1. Mg<sub>2</sub>PbSiP<sub>4</sub> (#82): SCAN0 computed energy gap 2.44 eV
2. LiPbNO (#160), same cell size and shape as LiGeNO: rSCAN computed energy gap 0.32 eV
3. IrCuZn4Si2 (P-6m2): HSEsol computed energy gap 0.00 eV
4. PdNiGe (palladium nickel germanide) (#129), +1% uniaxial deformation along [001], cell otherwise fixed: HSE06 computed energy gap 0.00 eV